Calculated properties

At the SG4 level, the neutral point defect Nb_Ta in W₃Nb₂TaC₃ (space group P3m1) (36-atom supercell, referenced to the pure elements) (remark: doubtful: it includes the strain energy of another functional's geometry) shows a defect formation energy of 0.07 eV.